Task: estimate the r2SCAN+U result for BaNiRu2O8 in C2/m.
Answer: distance to the next valence band of its spin 0.11 eV

Q: What does r2SCAN give for intermetallic Ni13Pt2 in #2?
A: The plasma frequency is 4.54 eV, the rms Fermi velocity is 3.15 ×10⁵ m/s, the resistivity times mean free path is 10.6 ×10⁻¹⁶ Ω m², the lowest plasma frequency is 4.16 eV, the highest plasma frequency is 4.77 eV and the resistivity times mean free path along best axis is 8.98 ×10⁻¹⁶ Ω m².